MACE-MPA-0 (machine-learned potential) run on ScTaO4 (Cmmm) (remark: without LO-TO splitting) finished: highest zone-center phonon = 774 cm-1
PBEsol run on InSbSe₃, 2D sheet (remark: without LO-TO splitting) finished: highest zone-center phonon = 208 cm-1
PBE run on ordered Cd₀.₅Mg₀.₅S₀.₅Se₀.₅ (P3m1, trigonal), under biaxial strain of -0.75% in the (0001) plane (remark: without LO-TO splitting) finished: highest zone-center phonon = 324 cm-1
PBE run on SnGe2S3 (I4/mmm) (remark: without LO-TO splitting) finished: highest zone-center phonon = 216 cm-1
PBE run on GeSe, 2D sheet, keeping the SnSe lattice (remark: without LO-TO splitting) finished: highest zone-center phonon = 243 cm-1
PET-MAD-S 1.6 (machine-learned potential) run on AgCuIn4 (I422), +3% uniaxial strain along [001] (remark: without LO-TO splitting) finished: highest zone-center phonon = 158 cm-1
r2SCAN+SOC run on Cs2SnBr6 (Fm-3m), on the lattice of Cs2SnI6 (remark: without LO-TO splitting) finished: highest zone-center phonon = 199 cm-1
MACE-MPA-0 (machine-learned potential) run on WC-type MoN (P-6m2) (remark: without LO-TO splitting) finished: highest zone-center phonon = 520 cm-1
MACE-MPA-0 (machine-learned potential) run on ZrZn₂In (P4/mmm, tetragonal) (remark: without LO-TO splitting) finished: highest zone-center phonon = 197 cm-1
EAM (force field) run on TiCoAl₂ (P3m1, trigonal) (remark: doubtful: it relaxed to a cell whose proportions differ from the given one's by over 8%; without LO-TO splitting) finished: highest zone-center phonon = 300 cm-1
PBE run on LiNbO3-type MgSnO₃, uniaxial strain ∥ [0001]: -3%, transverse dimensions constant (remark: doubtful; without LO-TO splitting) finished: highest zone-center phonon = 638 cm-1
PBEsol run on ordered In₀.₅Ga₀.₅Sb (R3̄m, rhombohedral) (remark: without LO-TO splitting) finished: highest zone-center phonon = 121 cm-1